{"formula": "wurtzite GaN", "case": "vacancy–Al defect pair (V_Ga–Al_Ga), charge -1, spin 1, about C1 symmetry, nucleus: N with 3 Ga at 1.92 to 1.93 Å, with the most spin, mean of 2 alike", "xc": "HSE", "isotropic ¹⁴N hfcc [MHz]": 18.7, "¹⁴N anisotropic hyperfine constant b (A∥ = a + 2b) [MHz]": 19.1, "¹⁴N NQCC [MHz]": 4.08, "η_EFG": 0.02, "integrated spin magnetization in the atom's Voronoi volume [electrons]": 0.836, "local s-channel spin population (PAW-sphere projection) [electrons]": 0.024}
{"formula": "beta-Si3N4", "sg": "P63/m", "case": "O on N's site next to a vacancy of N, charge +1, spin 1/2, on the N site with 3 Si at a mean 1.73 Å and the N site with 3 Si at a mean 1.74 Å, about Cs symmetry, nucleus: N with 3 Si at 1.72 to 1.74 Å, 3.52 Å from the atom with the most spin, mean of 2 alike", "xc": "HSE", "remark": "this charge is never the stable one", "isotropic ¹⁴N hfcc [MHz]": 9.86, "¹⁴N anisotropic hyperfine constant b (A∥ = a + 2b) [MHz]": 2.04, "¹⁴N NQCC [MHz]": -2.32, "η_EFG": 0.16, "integrated spin magnetization in the atom's Voronoi volume [electrons]": 0.039, "local s-channel spin population (PAW-sphere projection) [electrons]": 0.004}